{"compound": "AlN(10-10), with one NH2 on each top Al and one H on each top N", "system": "surface N atom (bonded to 2 H and Al, and to Si of the adsorbate; 0.1 Å above the adsorbate-free surface's top heavy atom) beside the adsorbed product of the step N-H* + SiH2Cl2 → N-SiH2Cl* + HCl, coverage 1.08 per nm²", "method": "HSE06 ΔSCF on r2SCAN+rVV10 geometries", "remark": "its lab check passed, but had no case like this; the product may have lower forms", "N 1s core-level binding energy (CLBE, from the surface's pre-adsorption vacuum level, aligned to one measured peak) [eV]": 403.35, "binding energy offset of the nitrogen 1s photoemission peak from the substrate's own peak [eV]": 2.41}
{"compound": "TaN(100) (cubic, clean, distorted)", "system": "surface N atom (bonded to 3 Ta, and to Si of the adsorbate; 0.8 Å above the adsorbate-free surface's top heavy atom) beside reacted SiH3(NiPr2) (split into C6H16NSi (on N and Ta) and H (on Ta)), 0.65 nm⁻² coverage", "method": "PBEsol ΔSCF on r2SCAN+rVV10 geometries", "remark": "its lab check passed, but had no case like this; the thin slab distorts; the surface is metastable, as it has a lower form; the slab is probably too thin, so it may be 0.4 eV off; other products may be lower", "binding energy Eb of the nitrogen 1s level with respect to the Fermi energy after calibration to one experimental line [eV]": 396.95, "binding energy offset of the nitrogen 1s photoemission peak from the substrate's own peak [eV]": -1.69}